Calculated properties

According to DFT (PBEsol), InAl2GaAs2Sb2 in P1 has an electron band mass of 0.05 m0.
At the DFT (PBEsol) level, LiNaTa2Se6 in Amm2 shows an electron band mass of 0.66 m0.
According to r2SCAN meta-GGA, ZrTiSi in P4/nmm (1 + 1 superlattice) has a N(E) within ~0.4 eV of E_F of 0.808 states/eV per atom, a VRH shear modulus G of 46.74 GPa, a polycrystalline Young's modulus (Hill) of 123.8 GPa, a second-order elastic constant C11 of 137.4 GPa, a second-order elastic constant C12 of 109.9 GPa and a second-order elastic constant C13 of 75.05 GPa.
At the RPA@r2SCAN level, TiAu2 in I4/mmm (remark: doubtful: it includes the strain energy of another functional's geometry) shows an E_f of -0.44 eV/atom.
At the AK13 level, Rb2ZrI6 in Fm-3m shows a computed electronic band gap of 2.45 eV.
According to SCAN, Pd2AgSn in Fm-3m has a computed electronic band gap of 0.00 eV.
At the r2SCAN-L level, LaPdAlGa in Amm2 (periodic 1/1 multilayer) shows a computed electronic band gap of 0.00 eV.
At the DFT-LDA level, WS2 (tungsten disulphide) in R-3m shows a N(E) within ~0.4 eV of E_F of 0.411 states/eV per atom.